DFT results

Within DFT (PBE), SrPt2Ge [Cmcm, no. 63] is found to have a net magnetic moment of 0.00 μB/atom. MnVO3 [Cc, no. 9] was studied in r2SCAN meta-GGA, where its net magnetic moment equals 1.20 μB/atom. Na2S·5H2O [Cmcm, no. 63] was studied in r²SCAN+rVV10, where its net magnetic moment equals 0.00 μB/atom. Rh4Cu2P3 [I4/mmm] was studied in r2SCAN meta-GGA, where its net magnetic moment equals 0.00 μB/atom.